Formula  Space group  System  Functional  Remark  Result
SiI₃N(CH₃)₂* → SiI₂N(CH₃)₂* + I* on Si-terminated HfSi(210) (b < c < a)  -  -  RPBE//rev-vdW-DF2  it probably has a faster way to split; further bonds break past the saddle  energy of the transition state relative to the gas-phase reactant -0.65 eV
amorphous In-Zn mixed oxide with a molar In-to-Zn ratio of 1:5  -  O atom (bonded to 3 Zn; to 4 Zn without the defect; 3.88 Å from the defect) at an O vacancy (charge +2; the missing O was bonded to 4 Zn; nearest metals Zn at 1.7 Å, Zn at 2.4 Å, Zn at 2.7 Å, Zn at 2.9 Å and In at 3.1 Å)  r2SCAN  such values missed their lab check; a learned potential made the glass; includes a lasting rearrangement of the glass  quadrupole coupling C_Q of ¹⁷O 3.47 MHz; field-gradient asymmetry η 0.86
pristine hexagonal La₂O₃(0001)  -  surface O atom (bonded to N of the adsorbate; 2.7 Å above the adsorbate-free surface's top heavy atom) beside reacted NF3 (split into NO (with O from the slab, on La and O) and 3 × F (on La)), coverage 0.83 per nm²  r2SCAN+rVV10  other products may be lower  bond length O-N (to the adsorbate) 1.18 Å
cubic diamond (carbon)  -  Cr at a substitutional site, net spin 2 μB at charge 0 and 1 μB at charge -1  r2SCAN + one-dimensional multiphonon theory with HSE06 coupling  from an extrapolated curve; other routes probably dominate; such values missed their lab check badly, and real capture can be far faster  direct multiphonon capture cross-section at 300 K (electron capture at charge 0) 1.7e-23 cm²
HfO₂ on SiO₂/Si(110)  -  Hf atom (bonded to 6 O at 1.97 to 2.53 Å; 1.9 Å from the defect's centre; 1.1 Å into the amorphous HfO2 from the SiO2/HfO2 interface nearest the channel's upper face) at an O vacancy (charge 0; 0.9 Å into the amorphous HfO2 from the SiO2/HfO2 interface nearest the channel's upper face) in a stack  HSE06 ΔSCF  atoms' shifts narrowly missed their lab check; one small model of the interface; a final state kept from drawing electrons into an empty level; the frozen core made Hf's shifts 21% too large in test molecules  core-level Hf 4f binding-energy shift (relative to the mean line inside the amorphous HfO2 without the defect) -0.50 eV
elementary step SiH₃N(CH₃)₂* → SiH₂N(CH₃)₂* + H* on the Cl-precovered (7.6 per nm²) Si-terminated IrSi(011) surface, axes b < a < c  -  1.57 nm² cell  harmonic transition-state theory on optB88-vdW//rev-vdW-DF2  the same calculation in rev-vdW-DF2 missed its lab check on clean surfaces' barriers; it may split as it lands; the layer rearranges into a higher form than its reference, and a lower one may exist; may be too fast, as any rise to the separated fragments isn't counted  log10 of the forward rate constant in s⁻¹ (200 °C) 2.5; log10 of the forward rate constant in s⁻¹ (300 °C) 3.7; log10 of the forward rate constant in s⁻¹ (400 °C) 4.5
nickel disilicide  Fm3̄m, cubic  interstitial N (Nᵢ) diffusion  PBEsol on rescaled r2SCAN geometries  not checked against measurements  migration barrier for diffusion in three dimensions (without zero-point energy) 0.31 eV; migration barrier for diffusion in three dimensions (with zero-point energy from r2SCAN) 0.28 eV
wurtzite zinc oxide  P6₃mc, hexagonal  Pd-for-Zn substitution, charge -1, spin 1/2, about Cs symmetry, nucleus: O with 4 Zn at 1.96 to 1.99 Å, 3.25 Å from the atom with the most spin  HSE06  -  principal ¹⁷O hyperfine value (smallest in size) -4.00 MHz; principal ¹⁷O hyperfine value (middle in size) -4.15 MHz; principal ¹⁷O hyperfine value (largest in size) -7.82 MHz; core-polarization part of the isotropic ¹⁷O hyperfine coupling 0.74 MHz
CH₃N(CH₃)CH₂CH₂NCH₃ adsorbed on the Al-terminated NiAl(100) surface  -  -  RPBE//rev-vdW-DF2  the same calculation in rev-vdW-DF2 missed its lab check  formation energy (against CH4(g), NH3(g) and H2(g)) 5.30 eV
N₂H₄* dissociation to NH₂NH* + H* on C₆H₆/Mo(110) with 1.7 C₆H₆ species/nm²  -  1.75 nm² cell  r2SCAN+rVV10//rev-vdW-DF2  not checked against measurements  reaction energy (each species adsorbed separately) -1.42 eV
interstitially incorporated Be in amorphous NbN  -  relaxed from the largest voids, mean over sites  r2SCAN  not checked against measurements; a learned potential made the glass; the glass settled further at some sites  solution energy (against bulk Be) -0.26 eV
Mo at the Σ9 symmetric tilt grain boundary with [11̄0] tilt axis and (114) habit plane in fcc Rh  -  one solute atom per 1.23 nm²  RPBE  the same calculation in r2SCAN missed its lab check  segregation energy from a substitutional site in bulk Rh (negative if bound) (most stable site) -0.17 eV
amorphous In-Ga-Zn-O (In:Ga:Zn = 1:3:2)  -  In atom (bonded to 6 O; 2.93 Å from the defect) at interstitial H (charge -1; as a hydroxyl; nearest metals Zn at 2.7 Å, Ga at 2.7 Å, Ga at 2.9 Å, In at 2.9 Å and Ga at 3.2 Å)  r2SCAN  not checked against measurements; a learned potential made the glass; metals trap two of the electrons, and in HSE06 such forms are almost never as stable as charge +1; without the cell's charged background, about 0.2 eV higher per unit of positive charge; with the core hole its sign may differ  initial-state In 1s binding-energy shift (relative to its element's mean in the defect-free film) 0.08 eV; initial-state In 1s binding-energy shift (relative to the same atom without the defect) -0.06 eV
reaction ZrF₄* + H* → ZrF₃* + HF* on Al-terminated D023-ZrAl₃(110)  -  -  rev-vdW-DF2  this method puts whole depositions too far uphill  reaction energy (each species adsorbed separately) 2.61 eV
baddeleyite-type hafnia  -  Sc-for-Hf substitution complexed with a Nb-for-Hf substitution, in its lowest form at each charge  HSEsol  not checked against measurements  relaxation volume (charge 0) -3.6 Å³; slope of the formation energy with tensile biaxial strain in the (001) plane (charge 0) 78 meV/%; slope of the formation energy with tensile strain under uniaxial stress along [100] (charge 0) 20 meV/%
gaseous Pt(CH3O)3F3  -  -  ωB97X-D3(BJ)  -  dipole moment 3.12 D
decomposition of SiBrI* to SiI* and Br* on the Sc/Si-terminated (010) surface of ScSi indexed with c < a < b  -  -  harmonic transition-state theory on optB88-vdW//rev-vdW-DF2  the same calculation in rev-vdW-DF2 missed its lab check on barriers; no saddle was found on the path; further bonds break past the saddle  log10 of the forward rate constant in s⁻¹ (200 °C) 11.5; log10 of the forward rate constant in s⁻¹ (300 °C) 11.8; log10 of the forward rate constant in s⁻¹ (400 °C) 12.1; log10 of the backward rate constant in s⁻¹ (300 °C, per site at unit coverages) -3.2
OH-terminated α-cristobalite SiO₂(101), 4.9 single SiOH/nm²  -  reaction O-H* + Ni(dmamp)2 → O-Ni(dmamp)* + Hdmamp (first ligand exchange; dmamp = 1-dimethylamino-2-methyl-2-propoxo), 1.63 nm² cell  r2SCAN+rVV10  this method missed its lab check on barriers; a higher saddle may lie on the way; a lower path may exist; a spin crossing wasn't calculated  activation barrier (from the adsorbed state) 0.49 eV; transition-state energy (relative to the separated reactants) -1.34 eV; reverse barrier (from the adsorbed products) 0.12 eV; overall barrier (largest rise from any state to a later one, desorption included) 1.55 eV
α-AlF₃(011̄2) at its sixfold-coordinated site  -  ligand transfer F* + Ga(CH3)3 → CH3* + GaF(CH3)2, which hands CH3 to a top Al atom (originally bonded to 6 F), 1.92 nm² cell  r2SCAN+rVV10  the saddle may be that of another motion  Bader charge of the reacting Al atom at the transition state 2.66 e; Bader charge of the reacting F atom at the transition state -0.88 e; Bader charge of the reacting Ga atom at the transition state 1.34 e; Bader charge of the reacting C atom at the transition state -0.42 e
ordered inverse spinel zinc orthostannate  P4₁22, tetragonal  Ni-for-Zn substitution, on the 4a site with 6 O neighbours at a mean 2.13 Å  r2SCAN with HSE06 band edges  this method missed its lab check on levels  zero phonon line (electron capture at charge +1) 1.82 eV; relaxation energy (electron capture at charge +1) 0.97 eV; mean phonon energy (electron capture at charge +1) 64 meV; lower bound on the Huang Rhys factor (electron capture at charge +1) 15.2; classical barrier to nonradiative capture (electron capture at charge +1) 0.19 eV; emission width at 300 K (electron capture at charge +1) 0.64 eV
SiH₂I₂* → SiH₂I* + I* on Co/Si-terminated CoSi(100) with 1.9 EtCp/nm² preadsorbed  -  1.56 nm² cell  rev-vdW-DF2  this method missed its lab check on clean surfaces' barriers; the barrier may be too low, as DFT didn't follow the whole path  reverse activation barrier from the separately adsorbed products 1.53 eV; energy of the transition state relative to the gas-phase reactant -1.62 eV
the reaction AlH3I* → AlH3* + I* on Al/Cu-terminated θ-CuAl2(101)  -  -  optB88-vdW//rev-vdW-DF2  the same calculation in rev-vdW-DF2 missed its lab check  activation barrier from the adsorbed reactant 0.14 eV
an extra Rh atom in organosilicate glass (SiCOH) with one methyl group to three Si  -  charge 0, mean over cells  r2SCAN+rVV10 on r2SCAN geometries  not checked against measurements; the glass is a bond-switching model  barrier to migrate 10 Å from its lowest site 1.50 eV
RuAl  Pm-3m  Ga on Al's site, rich limits set by the pure elements or spontaneous vacancies, ignoring other compounds  PBEsol on r2SCAN geometries  not checked against measurements  solution energy (Ru-rich, Ga from bulk Ga) -0.65 eV; solution energy (Al-rich, Ga from bulk Ga) 0.60 eV
amorphous In-Ga mixed oxide with a molar In-to-Ga ratio of 3:1  -  O atom (bonded to 2 In and 1 Ga; 3.34 Å from the defect) at interstitial H (charge -1; as a hydroxyl; nearest metals Ga at 2.7 Å, Ga at 2.7 Å, In at 2.8 Å, In at 2.8 Å and Ga at 3.2 Å)  HSE06 on r2SCAN geometries  such values missed their lab check; a learned potential made the glass; metals trap two of the electrons, and in HSE06 such forms are almost never as stable as charge +1; includes a lasting rearrangement of the glass  quadrupole coupling C_Q of ¹⁷O 5.35 MHz
Ge(100)-(2×1), with one H on each dimer atom  -  reaction Ge-H* + ZrCl4 → Ge-ZrCl3* + HCl (ligand exchange on a hydrogen-ended surface), 1.28 nm² cell  transition-state theory on r2SCAN+rVV10  not checked against measurements; the products lie above the transition state  log10 of the rate of crossing the barrier in s⁻¹ (from the gas at 1 Torr, per free site, 100 °C) -10.0; log10 of the rate of crossing the barrier in s⁻¹ (from the gas at 1 Torr, per free site, 200 °C) -7.5; log10 of the rate of crossing the barrier in s⁻¹ (from the gas at 1 Torr, per free site, 300 °C) -5.8; log10 of the rate of crossing the barrier in s⁻¹ (from the gas at 1 Torr, per free site, 400 °C) -4.7; log10 of the rate constant of crossing the barrier in s⁻¹ (from the adsorbed state, 100 °C) -5.5; log10 of the rate constant of crossing the barrier in s⁻¹ (from the adsorbed state, 200 °C) -1.5
tetragonal (P42/nmc) Hf0.5Zr0.5O2 with Al on 6.25% of the cation sites and P on 6.25% of the cation sites  -  stress-free, one quasi-random Hf14Zr14Al2P2O64 cell  r2SCAN+rVV10  the tetragonal cell is distorted, and is tetragonal only on average  effective coordination number of P 4.0; mean bond length of P 1.560 Å; effective coordination number of O 2.9; mean bond length of O 2.035 Å
amorphous In-Ga mixed oxide with a molar In-to-Ga ratio of 1:1  -  O atom (bonded to 1 In and 2 Ga; 2.82 Å from the defect) at an O vacancy (charge 0; the missing O was bonded to 1 In and 2 Ga; nearest metals Ga at 1.5 Å, In at 1.6 Å, Ga at 2.6 Å, Ga at 3.3 Å and In at 3.4 Å)  HSE06 on r2SCAN geometries  such values missed their lab check; a learned potential made the glass  quadrupole coupling C_Q of ¹⁷O 5.82 MHz
F-modified m-ZrO₂(001) with 7.5 nm⁻² bridge-bonded F, after 2:1 F-for-O substitution of 1.9 O nm⁻²  -  1.07 nm² cell  r2SCAN+rVV10  a rebuilt layer, which a real surface needn't reach; from a provisional projection  mean F-Zr ICOHP (added F bonded to 1 Zr) -6.87 eV; mean F-Zr bond order ICOBI (added F bonded to 1 Zr) 0.88
adsorbate-free RuO₂(110)  -  etch step CH3Cl(g) → CH3 (on 1 Ru) + Cl (on 1 Ru) (CH3Cl breaking its C-Cl bond), 1.18 nm² cell  RPBE//r2SCAN+rVV10  not checked against measurements; its electronic state is in doubt; r2SCAN+rVV10's magnetism here may be an artefact  activation barrier (from the adsorbed state) 1.46 eV; transition-state energy (relative to the separated reactants) 1.30 eV; reverse barrier 1.24 eV
Si on Ga's site with added H near the interface of Al2SiO5 on GaN(0001)  -  3.5 Å into the GaN from interface 1, the Ga face, (0001), of GaN against Al2SiO5  HSE06  one site in one model; the passivant doesn't stay bonded at the defect  net spin moment (charge state +2) 0.00 μB
amorphous In-Ga-Zn-O (In:Ga:Zn = 1:2:1)  -  Ga atom (bonded to 4 O; 3.61 Å from the defect) at an O vacancy (charge +2; the missing O was bonded to 1 In, 1 Ga and 1 Zn; nearest metals Zn at 2.4 Å, Ga at 2.8 Å, In at 2.9 Å, Ga at 3.1 Å and Ga at 3.2 Å)  r2SCAN  not checked against measurements; a learned potential made the glass; without the cell's charged background, about 0.2 eV higher per unit of positive charge; with the core hole its sign may differ  initial-state Ga 1s binding-energy shift (relative to its element's mean in the defect-free film) 0.02 eV; initial-state Ga 1s binding-energy shift (relative to the same atom without the defect) 0.09 eV